crystal  symmetry  case  theory  result
HfSnO4  Cmmm  (010) surface, 10.3 Å film  SevenNet-0 (machine-learned potential)  surface energy σ 1.2 J/m²
HfTiVN3  P3m1  neutral Ti-on-Hf antisite, 24-atom cell  LDA  density of states within about 0.4 eV of the Fermi energy 0.470 states/eV per atom
GeSb2SeTe3  Cm, monoclinic  -  rev-vdW-DF2  theoretical bandgap energy 0.2 eV
ordered LuGa0.5Al0.5O3  C2/m, monoclinic  -  SevenNet-0 (machine-learned potential)  average volume per atom 11 Å3/atom